At the PBEsol on r²SCAN+rVV10 geometries level, an m-Hf₀.₅Zr₀.₅O₂ (1̄11) slab in vacuum (P21/c, 6 cation layers) (Hf–Zr alternating planes, no adsorbates, 2 Ga_Hf + 1 V_O / 44 Å², dopants in cation layer 2 counted from the surface) (remark: the same calculation in r2SCAN+rVV10 missed its lab check; includes a move of the O vacancy to the surface) shows a segregation energy from the film's middle (negative if favorable) of -0.261 eV per Ga.

At the r²SCAN+rVV10 level, an isolated ZnO(0001) slab of 7 cation planes built from the P6_3mc wurtzite phase (2×2 cell, with 2 × (OH⁻ added on the positive face and H⁺ added on the negative face), doped with 1 Ga for Zn and 1 N for O per 36 Å² cell, dopants in the outermost cation layer at the polarization's positive face) (remark: this method missed its lab check) shows a segregation energy from the film's middle (negative if favorable) of -0.315 eV per Ga.